| Compound | Case | Functional | Remark | Result |
|---|---|---|---|---|
| anatase TiO₂:Ga,W (2 Ga and 1 W at Ti sites, 8-formula-unit cell) | lowest arrangement found, stress-free, space group Cm, the ideal anatase cell's axes a ≤ b, single domain at 0 K and fixed strain | r²SCAN+rVV10 with PBEsol's Born charges and ε∞ | this method missed its lab check | average static dielectric constant 33.8; static dielectric constant along a 38.4; static relative permittivity along the b axis 42.0; static dielectric constant along c 21.1 |
| polar orthorhombic (Pca21) Hf₀.₅Zr₀.₅O₂ with Mg on 3.12% of the cation sites and compensating vacancies on 1.56% of the O sites | (111) film at -3% biaxial strain, one quasi-random Zr16Hf15MgO63 cell | DFT-LDA | not checked against measurements | tr(ε^S)/3 (static, relative) 22.4; ε_zz^S (static, z along the film normal) 23.9; average high-frequency dielectric constant ε_∞ 5.27; static relative permittivity ε_r along the long axis a at constant strain 18.7; ε_22^S (static) 22.8; static relative permittivity ε_r along the polar c-axis at constant strain 25.6 |
| Pca21-phase ZrO₂ doped with 12.5% Gd and 6.25% Ti (cation-site basis) and containing 3.12% compensating O vacancies (O-site basis) | stress-free, one quasi-random Zr26Gd4Ti2O62 cell | DFT (PBEsol) | the polar phase is strongly distorted | tr(ε^S)/3 (static, relative) 28.5; static relative permittivity ε_r along the long axis a at constant strain 23.8; ε_22^S (static) 29.9; static relative permittivity ε_r along the polar c-axis at constant strain 31.6 |
| anatase-type TiO₂ doped with 2 Ti-site Ga and 2 O-site Cl per 8 formula units | lowest arrangement found, stress-free, space group P21, the ideal anatase cell's axes a ≤ b, single domain at 0 K and fixed strain | DFT (PBEsol) | the same calculation in r2SCAN+rVV10 missed its lab check; the anatase cell is probably only metastable | average static dielectric constant 25.9; static dielectric constant along a 31.8; static relative permittivity along the b axis 31.8; static dielectric constant along c 14.3 |
| monoclinic (P21/c) ZrO2 with K on 6.25% of the cation sites and compensating vacancies on 4.69% of the O sites | stress-free, one quasi-random Zr30K2O61 cell | DFT (PBEsol) | - | tr(ε^S)/3 (static, relative) 20.2; smallest principal value of ε_r^S (static) 16.8; intermediate principal static κ at fixed strain 21.6; greatest principal value of the static relative permittivity tensor at zero strain change 22.2 |
| P42/nmc-phase Hf₀.₅Zr₀.₅O₂ whose cation sites are 12.5% Ga and whose O sites are 3.12% vacant, the vacancies compensating the dopant | clamped to the polar phase's (001) plane at +2% biaxial strain, in its own lowest orientation, one quasi-random Hf14Zr14Ga4O62 cell | DFT (PBEsol) | the same calculation in r2SCAN+rVV10 missed its lab check; the tetragonal cell is distorted, and is tetragonal only on average | tr(ε^S)/3 (static, relative) 28.4; static relative permittivity perpendicular to the film plane, strain held fixed, 4-fold axis lying in the plane 29.5; smallest principal value of ε_r^S (static) 20.1; intermediate principal static κ at fixed strain 28.7; greatest principal value of the static relative permittivity tensor at zero strain change 36.5 |
| polar orthorhombic ZrO₂ (space group Pca2_1) with 3.12% of the cations replaced by Mg and 3.12% by W | stress-free, one quasi-random Zr30MgWO64 cell | HSE06 hybrid DFT | - | tr(ε^S)/3 (static, relative) 25.9; static relative permittivity ε_r along the long axis a at constant strain 21.3; ε_22^S (static) 27.7; static relative permittivity ε_r along the polar c-axis at constant strain 28.6 |
| polar orthorhombic (Pca21) ZrO2 with Y on 6.25% of the cation sites, Ti on 3.12% of the cation sites and compensating vacancies on 1.56% of the O sites | stress-free, one quasi-random Zr29Y2TiO63 cell | r²SCAN+rVV10 | - | tr(ε^S)/3 (static, relative) 26.7; static relative permittivity ε_r along the long axis a at constant strain 21.8; ε_22^S (static) 27.0; static relative permittivity ε_r along the polar c-axis at constant strain 31.3 |
| t-HfO₂ (space group P42/nmc) with 6.25% Sn on cation sites and 1.56% uncompensated V_O per O site | stress-free, one quasi-random Hf30Sn2O63 cell | r2SCAN meta-GGA | the same calculation in r2SCAN+rVV10 missed its lab check; the tetragonal cell is distorted, and is tetragonal only on average | tr(ε^S)/3 (static, relative) 41.9; smallest principal value of ε_r^S (static) 18.9; intermediate principal static κ at fixed strain 47.5; greatest principal value of the static relative permittivity tensor at zero strain change 59.3 |
| P42/nmc-phase ZrO₂ whose cation sites are 3.12% Ca and whose O sites are 1.56% vacant, the vacancies compensating the dopant | clamped to the polar phase's (111) plane at -3% biaxial strain, in its own lowest orientation, one quasi-random Zr31CaO63 cell | DFT-LDA | the same calculation in r2SCAN+rVV10 missed its lab check | tr(ε^S)/3 (static, relative) 31.3; strain-clamped static relative permittivity normal to the film, c axis at about 55° to the normal 36.3; smallest principal value of ε_r^S (static) 20.2; intermediate principal static κ at fixed strain 33.5; greatest principal value of the static relative permittivity tensor at zero strain change 40.2 |
| polar orthorhombic HfO₂ (space group Pca2_1) with 3.12% of the cations replaced by Al and 3.12% by Nb | stress-free, one quasi-random Hf30AlNbO64 cell | r2SCAN meta-GGA | - | tr(ε^S)/3 (static, relative) 22.6; static relative permittivity ε_r along the long axis a at constant strain 19.5; ε_22^S (static) 24.7; static relative permittivity ε_r along the polar c-axis at constant strain 23.6 |
| monoclinic (P21/c) ZrO2 with Sr on 3.12% of the cation sites and compensating vacancies on 1.56% of the O sites | clamped to the polar phase's (001) plane at +2% biaxial strain, in its own lowest orientation, one quasi-random Zr31SrO63 cell | r2SCAN meta-GGA | not checked against measurements | tr(ε^S)/3 (static, relative) 20.2; static permittivity normal to the film at fixed strain, with its long axis in the film's plane and its twofold axis in the film's plane 22.6; average high-frequency dielectric constant ε_∞ 4.77; smallest principal value of ε_r^S (static) 17.2; intermediate principal static κ at fixed strain 20.8; greatest principal value of the static relative permittivity tensor at zero strain change 22.6 |
| polar orthorhombic Hf₀.₅Zr₀.₅O₂ (space group Pca2_1) with 3.12% of the cations replaced by Gd and 3.12% by Ta | stress-free, one quasi-random Hf15Zr15GdTaO64 cell | DFT (PBEsol) | - | tr(ε^S)/3 (static, relative) 24.6; static relative permittivity ε_r along the long axis a at constant strain 21.6; ε_22^S (static) 27.2; static relative permittivity ε_r along the polar c-axis at constant strain 25.0 |
| polar o-phase (Pca21) Hf₀.₅Zr₀.₅O₂ containing uncompensated O vacancies at a site concentration of 3.12% | stress-free, one quasi-random Hf16Zr16O62 cell | r²SCAN+rVV10 | not checked against measurements | tr(ε^S)/3 (static, relative) 22.9; average high-frequency dielectric constant ε_∞ 5.29; static relative permittivity ε_r along the long axis a at constant strain 20.4; ε_22^S (static) 24.6; static relative permittivity ε_r along the polar c-axis at constant strain 23.6 |
| polar orthorhombic (Pca21) HfO₂ with Gd on 12.5% of the cation sites and compensating vacancies on 3.12% of the O sites | (111) film at +2% biaxial strain, one quasi-random Hf28Gd4O62 cell | DFT-LDA | not checked against measurements; the polar phase is strongly distorted | tr(ε^S)/3 (static, relative) 28.4; ε_zz^S (static, z along the film normal) 27.1; average high-frequency dielectric constant ε_∞ 5.02; static relative permittivity ε_r along the long axis a at constant strain 22.3; ε_22^S (static) 27.3; static relative permittivity ε_r along the polar c-axis at constant strain 35.7 |
| tetragonal (P42/nmc) Hf0.5Zr0.5O2 with Sc on 3.12% of the cation sites and P on 3.12% of the cation sites | stress-free, one quasi-random Hf15Zr15ScPO64 cell | r2SCAN meta-GGA | the same calculation in r2SCAN+rVV10 missed its lab check; functionals disagree widely | tr(ε^S)/3 (static, relative) 95.1; smallest principal value of ε_r^S (static) 21.1; intermediate principal static κ at fixed strain 81.8; greatest principal value of the static relative permittivity tensor at zero strain change 182.3 |
| Hf₀.₅Zr₀.₅O₂:Sn (Pca2₁, Sn on 6.25% of cation sites) | (001) film at +2% biaxial strain, one quasi-random Hf15Zr15Sn2O64 cell | r²SCAN+rVV10 | not checked against measurements | tr(ε^S)/3 (static, relative) 25.0; ε_zz^S (static, z along the film normal) 26.5; average high-frequency dielectric constant ε_∞ 4.86; static relative permittivity ε_r along the long axis a at constant strain 20.2; ε_22^S (static) 28.3; static relative permittivity ε_r along the polar c-axis at constant strain 26.5 |
| P42/nmc-phase Hf₀.₅Zr₀.₅O₂ whose cation sites are 6.25% Sr and whose O sites are 3.12% vacant, the vacancies compensating the dopant | clamped to the polar phase's (111) plane at 0% biaxial strain, in its own lowest orientation, one quasi-random Hf15Zr15Sr2O62 cell | r2SCAN meta-GGA | the same calculation in r2SCAN+rVV10 missed its lab check; the tetragonal cell is distorted, and is tetragonal only on average | tr(ε^S)/3 (static, relative) 35.3; strain-clamped static relative permittivity normal to the film, c axis at about 55° to the normal 38.9; smallest principal value of ε_r^S (static) 25.2; intermediate principal static κ at fixed strain 38.2; greatest principal value of the static relative permittivity tensor at zero strain change 42.7 |
| monoclinic (P21/c) Hf0.5Zr0.5O2 with Se on 3.12% of the anion sites | stress-free, one quasi-random Hf16Zr16O62Se2 cell | HSE06 hybrid DFT | - | tr(ε^S)/3 (static, relative) 19.8; smallest principal value of ε_r^S (static) 16.4; intermediate principal static κ at fixed strain 21.0; greatest principal value of the static relative permittivity tensor at zero strain change 22.1 |
| t-phase (P42/nmc) Hf₀.₅Zr₀.₅O₂ with an uncompensated O-vacancy concentration of 6.25% of O sites | stress-free, one quasi-random Hf16Zr16O60 cell | DFT (PBEsol) | the same calculation in r2SCAN+rVV10 missed its lab check | tr(ε^S)/3 (static, relative) 68.2; smallest principal value of ε_r^S (static) 20.2; intermediate principal static κ at fixed strain 77.4; greatest principal value of the static relative permittivity tensor at zero strain change 107.2 |
| O-deficient, Sc-doped monoclinic ZrO₂ (P21/c), 6.25% of cation sites holding Sc and 1.56% of O sites empty for charge neutrality | clamped to the polar phase's (001) plane at +2% biaxial strain, in its own lowest orientation, one quasi-random Zr30Sc2O63 cell | DFT-LDA | not checked against measurements | tr(ε^S)/3 (static, relative) 18.9; static permittivity normal to the film at fixed strain, with its long axis in the film's plane and its twofold axis in the film's plane 21.2; average high-frequency dielectric constant ε_∞ 5.22; smallest principal value of ε_r^S (static) 16.3; intermediate principal static κ at fixed strain 19.3; greatest principal value of the static relative permittivity tensor at zero strain change 21.2 |
| polar orthorhombic (Pca21) Hf0.25Zr0.75O2 with Ba on 6.25% of the cation sites and compensating vacancies on 3.12% of the O sites | stress-free, one quasi-random Zr23Hf7Ba2O62 cell | DFT-LDA | - | tr(ε^S)/3 (static, relative) 24.4; static relative permittivity ε_r along the long axis a at constant strain 21.8; ε_22^S (static) 24.7; static relative permittivity ε_r along the polar c-axis at constant strain 26.7 |
| tetragonal (P42/nmc) HfO2 with Zr on 75% of the cation sites | stress-free, one quasi-random Zr24Hf8O64 cell | HSE06 hybrid DFT | the same calculation in r2SCAN+rVV10 missed its lab check | tr(ε^S)/3 (static, relative) 56.8; smallest principal value of ε_r^S (static) 18.0; intermediate principal static κ at fixed strain 76.1; greatest principal value of the static relative permittivity tensor at zero strain change 76.2 |
| perovskite polymorph of SrZrO₃ | (111) film at 0% biaxial strain, space group Pnma, pseudocubic axes a ≤ b ≤ c, single domain at 0 K and fixed strain | r²SCAN+rVV10 with PBEsol's Born charges and ε∞ | not checked against measurements | average static dielectric constant 34.5; static dielectric constant perpendicular to the film 35.6; static dielectric constant along a 35.8; static relative permittivity along the b axis 33.8; static dielectric constant along c 33.8 |
| monoclinic (P21/c) ZrO2 with Ga on 12.5% of the cation sites and Ta on 12.5% of the cation sites | stress-free, one quasi-random Zr24Ga4Ta4O64 cell | r²SCAN+rVV10 | - | tr(ε^S)/3 (static, relative) 20.7; smallest principal value of ε_r^S (static) 17.2; intermediate principal static κ at fixed strain 21.4; greatest principal value of the static relative permittivity tensor at zero strain change 23.5 |
| tetragonal (P42/nmc) HfO₂ doped with 12.5 cation% Ce clustered on neighboring cation sites | stress-free, Hf28Ce4O64 cell | r²SCAN+rVV10 | this method missed its lab check; the tetragonal cell is distorted, and is tetragonal only on average; the cell is held, and may deform if free; functionals disagree widely | tr(ε^S)/3 (static, relative) 66.3; smallest principal value of ε_r^S (static) 19.9; intermediate principal static κ at fixed strain 77.9; greatest principal value of the static relative permittivity tensor at zero strain change 101.2 |
| polar orthorhombic (Pca21) ZrO2 with In on 6.25% of the cation sites and Ta on 6.25% of the cation sites | stress-free, one quasi-random Zr28In2Ta2O64 cell | DFT (PBEsol) | - | tr(ε^S)/3 (static, relative) 26.4; static relative permittivity ε_r along the long axis a at constant strain 22.7; ε_22^S (static) 29.0; static relative permittivity ε_r along the polar c-axis at constant strain 27.5 |
| polar orthorhombic ZrO₂ (space group Pca2_1) with 12.5% of the cations replaced by Y and 12.5% by Ta | stress-free, one quasi-random Zr24Y4Ta4O64 cell | DFT (PBEsol) | - | tr(ε^S)/3 (static, relative) 27.3; static relative permittivity ε_r along the long axis a at constant strain 23.3; ε_22^S (static) 30.2; static relative permittivity ε_r along the polar c-axis at constant strain 28.3 |
| tetragonal (P42/nmc) ZrO₂ co-doped with 12.5 at.% Gd and 12.5 at.% Nb (cation basis) | stress-free, one quasi-random Zr24Gd4Nb4O64 cell | DFT-LDA | the same calculation in r2SCAN+rVV10 missed its lab check | tr(ε^S)/3 (static, relative) 35.5; smallest principal value of ε_r^S (static) 25.6; intermediate principal static κ at fixed strain 38.2; greatest principal value of the static relative permittivity tensor at zero strain change 42.7 |
| polar orthorhombic (Pca21) HfO₂ with Ta on 3.12% of the cation sites and N on 1.56% of the anion sites | stress-free, one quasi-random Hf31TaO63N cell | r2SCAN meta-GGA | - | tr(ε^S)/3 (static, relative) 22.1; static relative permittivity ε_r along the long axis a at constant strain 19.4; ε_22^S (static) 24.1; static relative permittivity ε_r along the polar c-axis at constant strain 22.8 |
| polar orthorhombic (Pca21) ZrO2 with N on 1.56% of the anion sites and F on 1.56% of the anion sites | stress-free, Zr32O62NF cell | DFT (PBEsol) | - | tr(ε^S)/3 (static, relative) 26.1; static relative permittivity ε_r along the long axis a at constant strain 22.6; ε_22^S (static) 28.2; static relative permittivity ε_r along the polar c-axis at constant strain 27.4 |
| polar orthorhombic (Pca21) Hf0.5Zr0.5O2 with uncompensated vacancies on 1.56% of the O sites | (001) film at +2% biaxial strain, one quasi-random Hf16Zr16O63 cell | DFT-LDA | not checked against measurements | tr(ε^S)/3 (static, relative) 24.8; ε_zz^S (static, z along the film normal) 24.5; average high-frequency dielectric constant ε_∞ 5.58; static relative permittivity ε_r along the long axis a at constant strain 21.8; ε_22^S (static) 28.0; static relative permittivity ε_r along the polar c-axis at constant strain 24.5 |